Simulation summary

| Crystal | System | Functional | Remark | Result |
|---|---|---|---|---|
| ligand dissociation over Al-terminated Al3Ti(110) (*Ti(N(CH3)2) → *Ti + *N(CH3)2) | - | rev-vdW-DF2 | this method missed its lab check; the program warned about an electronic state | Ea from the adsorbed reactant 0.87 eV |
| Br atom transfer from adsorbed Al(CH3)2Br to the Al-terminated Al3Ta(110) surface, leaving Al(CH3)2* | - | optB88-vdW//rev-vdW-DF2 | the same calculation in rev-vdW-DF2 missed its lab check | Ea from the adsorbed reactant 0.37 eV; apparent activation energy relative to the gas-phase reactant -1.16 eV |
| Ti(HI)(NH)* → Ti(NH)* + HI* on N/Ti-terminated TiN(100) | - | rev-vdW-DF2 | this method missed its lab check; the top lies below the separated reactants or products | Ea from the adsorbed reactant 0.42 eV |
| N2* dissociation to 2 N* on NH/Ir(111) at a coverage of 3.9 NH/nm² | 1.03 nm² of surface per periodic cell | optB88-vdW//rev-vdW-DF2 | the same calculation in rev-vdW-DF2 missed its lab check on clean surfaces' barriers; the layer rearranges into a lower form than its reference; the barrier may be far too high, as the path may not begin at the reactant's lowest pose; counts from the reactant's rearranged layer; the top may be too high, as its layer is in a higher form than the reactant's; the search may have missed a lower arrangement of the layer | Ea from the adsorbed reactant 3.01 eV; Ea of the reverse step, with the products adsorbed apart as the reference 2.44 eV |
| the reaction H2* → 2 H* on Ru(0001) precovered with 1.9 PhEt per nm² | 1.59 nm² cell, PhEt: ethylbenzene | rev-vdW-DF2 | this method missed its lab check on clean surfaces' barriers; an adsorbed state may be short-lived | Ea from the adsorbed reactant 0.08 eV |
| Mo(111): C2H2* → 2 CH* | - | r2SCAN+rVV10//rev-vdW-DF2 | the same calculation in rev-vdW-DF2 missed its lab check; the saddle has no imaginary mode on a rigid slab | Ea from the adsorbed reactant 1.08 eV; apparent activation energy relative to the gas-phase reactant -2.70 eV |
| H atom transfer from adsorbed Si3H8 to the Si-terminated CoSi2(111) surface, leaving SiH3SiH2SiH2* | - | r2SCAN+rVV10//rev-vdW-DF2 | the same calculation in rev-vdW-DF2 missed its lab check; an adsorbed state has a lower form, perhaps behind a barrier; the saddle is mainly another motion than the bond's breaking | Ea from the adsorbed reactant 0.22 eV |
| reaction Ni(Me-amd)2* → Ni(CH3NC(CH3)NCH2)(Me-amd)* + H* on Ni-terminated δ-Ni2Si(100) (axes b < a < c) | Me-amd: N,N'-dimethylacetamidinate | RPBE//rev-vdW-DF2 | - | Ea from the adsorbed reactant 0.98 eV; apparent activation energy relative to the gas-phase reactant -0.93 eV |
| O atom transfer from adsorbed CO2 to the Si-terminated Mo3Si(110) surface, leaving CO* | - | r2SCAN+rVV10//rev-vdW-DF2 | the same calculation in rev-vdW-DF2 missed its lab check | Ea from the adsorbed reactant 0.41 eV; apparent activation energy relative to the gas-phase reactant -0.07 eV |
| the reaction SiBrCl2* → SiBrCl* + Cl* on Si-terminated TiSi(210) (axes b < c < a) | - | RPBE//rev-vdW-DF2 | - | Ea from the adsorbed reactant 0.13 eV |
| AlH2–N(CH3)2 bond cleavage in adsorbed AlH2(N(CH3)2), leaving AlH2* and N(CH3)2*, on the Al/Rh-terminated (110) surface of RhAl | - | rev-vdW-DF2 | this method missed its lab check | Ea from the adsorbed reactant 0.86 eV; apparent activation energy relative to the gas-phase reactant -2.33 eV |
| the reaction Ta((CH3)3CN)(NH2)* → Ta((CH3)3CNH)(NH)* on N-terminated ε-TaN(10-11) | - | rev-vdW-DF2 | this method missed its lab check | Ea from the adsorbed reactant 1.94 eV |
| Pt(CH3)(CO)2* → Pt(CO)2* + CH3* over the Si-terminated (011) facet of PtSi (b < a < c) | - | RPBE//rev-vdW-DF2 | - | Ea from the adsorbed reactant 0.19 eV |
| the reaction Mo(N(CH3)2)4* → Mo(N(CH3)2)3* + N(CH3)2* on Si-terminated tetragonal MoSi2(112) | - | optB88-vdW//rev-vdW-DF2 | the same calculation in rev-vdW-DF2 missed its lab check; the path may rise further; the barrier may be too low, as DFT didn't follow the whole path; only an estimate, as no saddle converged | Ea from the adsorbed reactant 0.45 eV; apparent activation energy relative to the gas-phase reactant -1.39 eV |
| CH2NH* fragmentation step giving CH2* + NH* on an Rh(111) slab | - | r2SCAN+rVV10//rev-vdW-DF2 | the same calculation in rev-vdW-DF2 missed its lab check; the slab's lower magnetic state isn't used | Ea from the adsorbed reactant 1.36 eV; apparent activation energy relative to the gas-phase reactant -0.60 eV |
| bond scission of adsorbed CCCHCHCHO that gives CCCHCCHO* and H* on copper (111) | - | rev-vdW-DF2 | this method missed its lab check | Ea from the adsorbed reactant 1.09 eV |
| the reaction CH3CH2CH2CH* → CH3CH2CH2C* + H* on Ni/Si-terminated NiSi(010) (axes b < a < c) | - | optB88-vdW//rev-vdW-DF2 | the same calculation in rev-vdW-DF2 missed its lab check | Ea from the adsorbed reactant 0.92 eV |
| elementary step CHNH2* + * → CNH2* + H* on tetragonal WSi2(112) with Si termination | - | optB88-vdW//rev-vdW-DF2 | the same calculation in rev-vdW-DF2 missed its lab check; the surface itself rearranges | Ea from the adsorbed reactant 0.99 eV |
| the reaction Co(CH3NC(CH3)NCH2)(Me-amd)* → Co(Me-amd)* + CH3NC(CH3)NCH2* on Al/Co-terminated CoAl(110) | Me-amd: N,N'-dimethylacetamidinate | r2SCAN+rVV10//rev-vdW-DF2 | the same calculation in rev-vdW-DF2 missed its lab check; the energy of spin polarization is rev-vdW-DF2's; may be too high, as its change with spin is borrowed; only an estimate, as no saddle converged; the slab's lower magnetic state isn't used | Ea from the adsorbed reactant 0.61 eV |
| CH3OH* -> CH3O* + H* on RhSi(011) with the MnP structure, Si-terminated, in the b < a < c setting | - | RPBE//rev-vdW-DF2 | - | Ea from the adsorbed reactant 0.35 eV; apparent activation energy relative to the gas-phase reactant 0.03 eV |
| dissociation of adsorbed CH3CH(CH3)NCHCHNC(CH2)CH3 into adsorbed CH3CH(CH3)NCHCHNC(CH)CH3 and H on the Al/Ni-terminated NiAl(110) surface | - | r2SCAN+rVV10//rev-vdW-DF2 | the same calculation in rev-vdW-DF2 missed its lab check | Ea from the adsorbed reactant 0.55 eV; apparent activation energy relative to the gas-phase reactant -2.49 eV |
| surface reaction chain-C6(ads) → CCCCC(ads) + C(ads) on the Si-terminated (10-12) surface of NbSi2 | chain-C6: a chain of bare carbon atoms | optB88-vdW//rev-vdW-DF2 | the same calculation in rev-vdW-DF2 missed its lab check; the surface itself rearranges | Ea from the adsorbed reactant 2.08 eV |
| bond scission of adsorbed C2H4 that gives CH2CH* and H* on nickel (111) | - | RPBE//rev-vdW-DF2 | - | Ea from the adsorbed reactant 0.70 eV; apparent activation energy relative to the gas-phase reactant 0.46 eV |
| elementary step CHCHC* + * → CHC* + CH* on Al-terminated RuAl(100) | - | optB88-vdW//rev-vdW-DF2 | the same calculation in rev-vdW-DF2 missed its lab check | Ea from the adsorbed reactant 1.86 eV |
| surface step cyclo[CH(SiCl3)CHCHCHCH]* → cyclo[CH(SiCl2)CHCHCHCH]* + Cl* on the Ru/Si-terminated CsCl-type RuSi(110) surface | - | rev-vdW-DF2 | this method missed its lab check; DFT didn't follow the whole path | Ea from the adsorbed reactant 1.49 eV; apparent activation energy relative to the gas-phase reactant 0.05 eV |
| ligand dissociation over Si-terminated NiSi2(111) (*Ni(CH3N(CH3)CH2CHN(CH3)CH3) → *Ni + *CH3N(CH3)CH2CHN(CH3)CH3) | - | rev-vdW-DF2 | this method missed its lab check; an earlier saddle may be higher | Ea from the adsorbed reactant 0.90 eV |
| surface reaction SiH2N(CH3)2_ads → SiHN(CH3)2_ads + H_ads on C54-type TiSi2(131) terminated by both Si and Ti atoms (axis convention a < b < c) | - | RPBE//rev-vdW-DF2 | - | Ea from the adsorbed reactant 0.83 eV |
| the reaction AlH3Cl* → AlH3* + Cl* on W(110) | - | optB88-vdW//rev-vdW-DF2 | the same calculation in rev-vdW-DF2 missed its lab check | Ea from the adsorbed reactant 0.43 eV |
| the reaction SiHCH3* → SiCH3* + H* on Si-terminated IrSi(011) (axes b < a < c) | - | rev-vdW-DF2 | this method missed its lab check; the saddle has no imaginary mode on a rigid slab | Ea from the adsorbed reactant 0.45 eV |
| CHNH* → CH* + NH* on Al/Sc-terminated Al3Sc(111) | - | r2SCAN+rVV10//rev-vdW-DF2 | the same calculation in rev-vdW-DF2 missed its lab check | Ea from the adsorbed reactant 0.73 eV |
| the reaction CH2CH* → CH2* + CH* on Pt(111) | - | optB88-vdW//rev-vdW-DF2 | the same calculation in rev-vdW-DF2 missed its lab check | Ea from the adsorbed reactant 1.60 eV |
| the reaction Al(iPr-amd)I* → Al(iPr-amd)* + I* on Al-terminated θ-CuAl2(001) | iPr-amd: N,N'-diisopropylacetamidinate | r2SCAN+rVV10//rev-vdW-DF2 | the same calculation in rev-vdW-DF2 missed its lab check | Ea from the adsorbed reactant 0.26 eV |